First-principles data

compound & symmetry & system & method & remark & result \\
\hline
one Ga atom on a free-standing pristine ZrS2 monolayer with the octahedral 1T structure & - & at the transition state for crossing the sheet & r²SCAN+rVV10 & the spin state depends on the k-mesh & Hirshfeld moment of Ga 0.00 μB; net spin moment 1 μB \\
intermediate in the aqueous cleavage of the Si-C bond of Si(OH)F2-CH2SiH3 (a cluster model of SiC or SiCO) by water & - & 3 further explicit waters, in pure water, associative path; at this point: adduct & ωB97M-V/SMD//B3LYP-D4 & - & Si-C Wiberg bond order (bond to the leaving group) 0.77; intrinsic atomic orbital charge on the central Si 1.88 e; intrinsic atomic orbital charge on the leaving C -1.13 e \\
the reaction HCOOH* → HCO* + OH* on Mo(110) precovered with 5.3 Br per nm² & - & 1.12 nm² cell & RPBE//rev-vdW-DF2 & the layer rearranges into a higher form than its reference, and a lower one may exist & reverse activation barrier from the separately adsorbed products 1.50 eV; energy of the transition state less that on the clean surface, both relative to the gas 0.93 eV \\
2H-molybdenum(IV) selenide & - & Cr atom occupying a Mo lattice site & r²SCAN+rVV10 with HSE06 band edges & a lower state may be missing; this method missed its lab check on levels & zero phonon line (hole capture at charge -1) 0.94 eV \\
the reaction CHCCH* → CHC* + CH* on Ir(111) & - & - & rev-vdW-DF2 & this method missed its lab check & activation barrier from the adsorbed reactant 1.25 eV \\
pristine NiAl (110) facet & - & O atom (bonded to C and Al, and to Al of the surface) of intact adsorbed AlMe2(OiPr), adsorption density 1.08 nm⁻² & r²SCAN+rVV10 & - & bond length O-C 1.46 Å; bond length O-Al 1.86 Å; bond length O-Al (to the surface) 1.84 Å; height above the adsorbate-free surface's top heavy atom 2.1 Å \\
amorphous Si3N4 with 4.3 NH2 and 4.3 NH per nm² & - & reaction N-H* + SiMe3(NMe2) → N-SiMe3* + HNMe2 (first ligand exchange), 1.16 nm² cell & r²SCAN+rVV10 & not checked against measurements; one patch of a glass that a learned potential made & adsorption energy before reaction (negative if bound) -0.68 eV; reaction energy (from the separated reactants to the separated products, at the best site found) -0.55 eV \\
diamond-cubic Ge & Fd-3m & interstitial Ge, in its lowest form at each charge & HSE06 & - & lowest principal value of the elastic dipole (positive if it expands the crystal) (charge 0) 7.6 eV; middle principal value of the elastic dipole (positive if it expands the crystal) (charge 0) 9.0 eV; highest principal value of the elastic dipole (positive if it expands the crystal) (charge 0) 15.2 eV \\
gas-phase reaction Al(C2H5)2(EtCp) → Al(C2H5)2 + EtCp & - & - & a collision-limit estimate on ωB97M(2)//PBE0-D3(BJ) with Lindemann falloff & not checked against measurements & log10 of an upper bound on the rate constant in s⁻¹ (300 °C, in 100 Pa of N2) -10.2 \\
gaseous Rh(allyl)2 & - & name: bis(allyl)rhodium & binary-encounter-Bethe (BEB) theory on Hartree-Fock orbitals with an ωB97M-V threshold & not checked against measurements; its ionization threshold is unsure; Hartree-Fock's electronic state may differ from DFT's & total electron-impact ionization cross section at 50 eV 19.0 Å²; total electron-impact ionization cross section at 70 eV 20.1 Å²; total electron-impact ionization cross section at 100 eV 19.7 Å²; total electron-impact ionization cross section at 200 eV 15.8 Å²; total electron-impact ionization cross section at 500 eV 9.35 Å²; total electron-impact ionization cross section at 1000 eV 5.69 Å² \\
amorphous HfO2 between Ti3AlC(001) electrodes & - & Al atom (bonded to 7 Ti at 2.73 to 2.89 Å and 2 Hf at 2.76 to 3.02 Å; in the electrode's outer plane) in a stack & LAK ΔSCF on r²SCAN geometries & atoms' shifts narrowly missed their lab check; one small model of the interface; the stack's own moments are left out & core-level Al 2p binding energy (from the Fermi level, calibrated to one measured line) 71.64 eV \\
β-gallium sesquioxide & C2/m & Ni atom occupying a Ga lattice site, charge -1, spin 1, on the Ga site with 6 O at a mean 2.00 Å, about Cs symmetry, nucleus: Ga with 4 O at 1.80 to 1.88 Å, 3.35 Å from the atom with the most spin, mean of 2 alike & r²SCAN on HSE06 geometries & the isotropic part lacks core polarization; in a test radical the isotropic part was over 25% off the all-electron value & isotropic ⁶⁹Ga hyperfine coupling a 9.82 MHz; axial ⁶⁹Ga hyperfine coupling b (A∥ = a + 2b) 0.73 MHz \\
H-covered Si(110) & - & reaction Si3H8(g) + H* → Si2H5* + SiH4(g) (exchange with a surface group; the molecule's Si atom gives one of its own H atoms to the leaving group, and takes the surface's) at a surface Si atom, A = 1.25 nm² per surface cell & r²SCAN+rVV10 & - & lower bound on the transition state's imaginary frequency 69 cm-1 \\
a 5-atom Re cluster on W(110) & - & lowest form found, unreacted with the surface & r²SCAN+rVV10 & this method missed its lab check & binding energy per atom against isolated adatoms (positive if bound) 0.18 eV; energy to detach one atom as an isolated adatom 0.30 eV; energy per atom relative to the bulk metal 0.83 eV; binding energy per atom against free atoms (positive if bound) 7.13 eV; energy to split into adsorbed clusters of 3 and 2 atoms 0.87 eV \\
gallium monophosphide & - & P vacancy, minimum-energy configuration at every charge state & HSE06 & not checked against measurements & transition level above valence band (+1/-1) 1.17 eV; pressure coefficient of the transition level's height above the valence band (+1/-1) -46 meV/GPa; pressure coefficient of the transition level's depth below the conduction band (+1/-1) 26 meV/GPa \\
bare WC(0001), ending in W & - & MoOCl4 adsorbed, A = 0.88 nm² per cell & r²SCAN+rVV10 & - & shortest distance from the molecule's Cl to the surface's W 2.51 Å; elongation of the molecule's most stretched Mo-Cl bond on adsorption 12 %; net Bader charge of the adsorbed molecule -1.62 e \\